DFT results

At the r2SCAN on HSE06 geometries level, Be$_\text{Si}$ in c-Si (charge -1, spin 1/2, about C3v symmetry, nucleus: Si with 4 Si at 2.36 to 2.38 Å, 5.77 Å from the atom with the most spin, mean of 3 alike) (remark: probably depends on the cell's size; the isotropic part lacks core polarization) shows an isotropic part of the ²⁹Si hyperfine tensor of -13.6 MHz and an anisotropic ²⁹Si hyperfine constant b (A∥ = a + 2b) of -4.51 MHz.